Computed values

ZnPtSe2 (P-3m1, #164) by DFT (PBE) -> density of states within about 0.2 eV of the Fermi level 0.518 states/eV per atom, mean Fermi velocity 5.087 10⁵ m/s
Ni4AgCuSn2 (Pm, #6), +1.5% shear strain between [001] and [010] by DFT (PBEsol) -> density of states within about 0.2 eV of the Fermi level 0.603 states/eV per atom, energy relative to the unstrained cell 0.479 meV/atom, shear stress 0.740 GPa
Fe2MnPd2Ni3 (Pmm2) by DFT (PBE) (remark: not the ground state) -> density of states within about 0.2 eV of the Fermi level 0.933 states/eV per atom, spin polarisation near the Fermi level -64.59 %, largest spin moment on one atom 3.637 μB
TiMoAlC (P-3m1, #164), at 6 GPa by DFT (PBEsol) -> density of states within about 0.2 eV of the Fermi level 0.303 states/eV per atom
NaGaSSe (R3m, #160) by PBE+D3(BJ) -> density of states within about 0.2 eV of the Fermi level 1.069 states/eV per atom, mean Fermi velocity 2.171 10⁵ m/s
CdSb (P6_3mc, #186) by r2SCAN meta-GGA -> density of states within about 0.2 eV of the Fermi level 0.497 states/eV per atom, mean Fermi velocity 7.360 10⁵ m/s
MnRhNiSn (F-43m) by rSCAN -> density of states within about 0.2 eV of the Fermi level 0.697 states/eV per atom, mean Fermi velocity 4.335 10⁵ m/s, spin polarisation near the Fermi level -44.19 %, largest spin moment on one atom 3.913 μB
cubic perovskite SrNbO3 by DFT (PBEsol) -> density of states within about 0.2 eV of the Fermi level 0.245 states/eV per atom